We ran r2SCAN+rVV10 on the (001) surface of Ag2BeSnSe4 (space group I-42m) (remark: may be polar) and found that its surface energy per unit area is 1.1 J/m2.
When the (001) surface of orthorhombic Pd₇Se₄ (space group P2₁2₁2) is calculated with RPBE, the ΔE_H (RPBE) is -0.04 eV.
When orthorhombic Al₄AsP₃ (space group Amm2) is calculated with r2SCAN+rVV10, the formation energy per atom is -0.7 eV atom⁻¹.
When Mg6ZrS8 (space group Fm-3m) is calculated with DFT (r2SCAN), the volume per atom is 19 Å³/atom.
When cubic SnGa₈Pd₁₆Zr₇ (space group Fm-3m) is calculated with DFT-PBEsol, the bulk modulus B is 162 GPa.
When orthorhombic CaSrGe (space group Pnma) (start: HSE06) is calculated with GW (G0W0 from HSE06), the calculated energy gap is 1.1 eV.
When tetragonal Al₈Mn₄Zr (space group I4/mmm) is calculated with DFT (r2SCAN), the average energy of a set of vacancies is 1.82 eV.
When FeGa7Al24N32 (space group Cm) is calculated with DFT (r2SCAN), the bulk modulus B is 207 GPa.